Crystal & Symmetry & Case & Theory & Remark & Result \\
\hline
silicon & Fd-3m, cubic & Pt interstitial at the 90° Shockley partial dislocation, Burgers vector 1/6⟨112⟩, line along ⟨110⟩, glide plane (111), core structure: glide set, with the double-period reconstruction, one defect per 15.4 Å of line & r²SCAN & this method missed its lab check & binding energy to the dislocation (positive if they attract, charge 0) 1.23 eV \\
silicon carbide & F-43m, cubic & B_Si at the Si core of the Lomer edge dislocation, Burgers vector 1/2⟨110⟩, line along ⟨110⟩, glide plane (001), core structure: 5/7 ring, one defect per 12.3 Å of line & r²SCAN & this method missed its lab check in Si; the crystal between the cell's cores is strongly sheared & binding energy to the dislocation (positive if they attract, Fermi level at mid-gap, charge +1 at the core and -1 in the bulk) 1.03 eV; binding energy to the dislocation (positive if they attract, charge +1) 2.62 eV; binding energy to the dislocation (positive if they attract, charge 0) 1.82 eV; binding energy to the dislocation (positive if they attract, charge -1) 1.08 eV \\
GaAs & F-43m & Te on As's site at the Ga core of the Lomer edge dislocation, Burgers vector 1/2⟨110⟩, line along ⟨110⟩, glide plane (001), core structure: 5/7 ring, one defect per 16.0 Å of line & HSE06 on r²SCAN geometries & the same calculation in r2SCAN missed its lab check in Si; includes the potential of a charged line, which depends on the cell; the crystal between the cell's cores is strongly sheared & binding energy to the dislocation (positive if they attract, Fermi level 0.28 eV above the valence band) 0.79 eV; binding energy to the dislocation (positive if they attract, Fermi level 0.69 eV above the valence band) 0.79 eV \\
germanium & Fd-3m, cubic & carbon replacing germanium at the Shockley partial of 90° character, Burgers vector 1/6⟨112⟩, line along ⟨110⟩, glide plane (111), core structure: glide set, with the single-period reconstruction, one defect per 16.1 Å of line & HSE06 on r²SCAN geometries & the same calculation in r2SCAN missed its lab check in Si; an electronic state is unsure & binding energy to the dislocation (positive if they attract, Fermi level 0.04 eV above the valence band) 0.87 eV; binding energy to the dislocation (positive if they attract, Fermi level 0.61 eV above the valence band) 0.87 eV \\
AlN & P63mc & S on N's site at the threading screw (c-type) dislocation, Burgers vector [0001], line along [0001], lowest core structure found, one defect per 10.0 Å of line & dielectric-dependent r²SCAN hybrid on r²SCAN geometries & the same calculation in r2SCAN missed its lab check in Si & binding energy to the dislocation (positive if they attract, charge +1) 3.21 eV \\
GaN & P63mc & Cu on Ga's site at the threading edge (a-type) dislocation, Burgers vector 1/3⟨11-20⟩, line along [0001], glide plane (1-100), core structure: 5/7 ring, one defect per 10.4 Å of line & HSE06 on r²SCAN geometries & the same calculation in r2SCAN missed its lab check in Si & binding energy to the dislocation (positive if they attract, Fermi level 1.6 eV above the valence band) 2.60 eV; binding energy to the dislocation (positive if they attract, Fermi level 2.8 eV above the valence band) 1.38 eV \\
indium phosphide & F-43m, cubic & V_P at the P core of the Lomer edge dislocation, Burgers vector 1/2⟨110⟩, line along ⟨110⟩, glide plane (001), core structure: 5/7 ring, one defect per 16.7 Å of line & HSE06 on r²SCAN geometries & the same calculation in r2SCAN missed its lab check in Si; includes the potential of a charged line, which depends on the cell; the crystal between the cell's cores is strongly sheared & binding energy to the dislocation (positive if they attract, Fermi level 0.44 eV above the valence band) 1.24 eV; binding energy to the dislocation (positive if they attract, Fermi level 0.91 eV above the valence band) 1.24 eV \\